Computed values

r2SCAN run on tetragonal intermetallic NiBi4 in P4/nbm, No. 125 (remark: doubtful; without LO-TO splitting) finished: highest Γ-point phonon frequency = 118 cm^-1
PBEsol run on tetragonal intermetallic Ag3CuAl3 in I4mm, No. 107 (remark: without LO-TO splitting) finished: highest Γ-point phonon frequency = 265 cm^-1
MACE-MPA-0 (machine-learned potential) run on orthorhombic Sc3Se2S in Immm, No. 71 (remark: without LO-TO splitting) finished: highest Γ-point phonon frequency = 353 cm^-1
PBEsol run on Ca6AgGa5 in Cmmm (remark: without LO-TO splitting) finished: highest Γ-point phonon frequency = 203 cm^-1
r2SCAN run on trigonal manganese rhodium antimonide (Mn2Rh3Sb) in P-3m1, No. 164 (remark: without LO-TO splitting) finished: highest Γ-point phonon frequency = 228 cm^-1
PET-OMat-S (machine-learned potential) run on rhombohedral intermetallic Ir4Ni in R-3m, No. 166 (remark: without LO-TO splitting) finished: highest Γ-point phonon frequency = 252 cm^-1
PBEsol run on trigonal thallium chromium fluoride (Tl2CrF6) in P-3m1, No. 164 (remark: without LO-TO splitting) finished: highest Γ-point phonon frequency = 568 cm^-1
PBEsol run on orthorhombic intermetallic SrAgZn2In in Imm2, No. 44 (remark: without LO-TO splitting) finished: highest Γ-point phonon frequency = 176 cm^-1
PBEsol run on orthorhombic Mg2CdS2Se in Cmc2_1, No. 36 (remark: without LO-TO splitting) finished: highest Γ-point phonon frequency = 342 cm^-1
MACE-MPA-0+D3(BJ) (machine-learned potential) run on monoclinic SnGeBi4Te8 in Cm, No. 8 (remark: without LO-TO splitting) finished: highest Γ-point phonon frequency = 171 cm^-1
PBEsol run on tetragonal barium yttrium bismuth sulfide (Ba2Y2Bi2S) in I4/mmm, No. 139 (remark: without LO-TO splitting) finished: highest Γ-point phonon frequency = 393 cm^-1
r2SCAN run on trigonal intermetallic CoAg2Cu3 in P-3m1, No. 164 (remark: without LO-TO splitting) finished: highest Γ-point phonon frequency = 254 cm^-1
PBEsol run on orthorhombic scandium indium aluminum nitride (Sc2InAl2N5) in Imm2, No. 44 (remark: without LO-TO splitting) finished: highest Γ-point phonon frequency = 690 cm^-1
PBEsol run on tetragonal lanthanum chromium phosphide (LaCr2P2) in I4/mmm, No. 139 (remark: without LO-TO splitting) finished: highest Γ-point phonon frequency = 391 cm^-1
PBEsol run on RbGaSbH in P3m1 (remark: without LO-TO splitting) finished: highest Γ-point phonon frequency = 1561 cm^-1
PBEsol run on SrHOBr in P63mc (remark: without LO-TO splitting) finished: highest Γ-point phonon frequency = 3597 cm^-1